Calculated properties

## monoclinic tungsten molybdenum oxide WMoO6 [Pc]
TPSS results
remark: doubtful: it includes the strain energy of another functional's geometry
ΔHf: -1.98 eV/atom

## tetragonal CsSrICl2 [P4mm]
DFT-PBE results
ΔHf: -2.17 eV/atom

## Mg2GeSiO6 [Cc]
SevenNet-l3i5 (machine-learned potential) results
ΔHf: -2.46 eV/atom

## cubic Zn3As2P4 [P-43m]
DFT-PBE results
ΔHf: 0.09 eV/atom

## monoclinic Ga5N2Sb2As [C2]
MS2 results
remark: doubtful: it includes the strain energy of another functional's geometry
ΔHf: -0.07 eV/atom

## trigonal Ga2AlAs2Sb [P3m1]
DFT-r2SCAN results
ΔHf: -0.39 eV/atom

## trigonal SnSiGe2 [P3m1]
DFT (LDA) results
remark: doubtful: it includes the strain energy of another functional's geometry
ΔHf: 0.12 eV/atom

## hexagonal intermetallic Y3Fe2 [P63/m]
MACE-MPA-0 (machine-learned potential) results
ΔHf: 0.10 eV/atom